We ran PBEsol on a sheet of SrS2O6 (R3) (2 layers) and found that its electron affinity is 2.41 eV.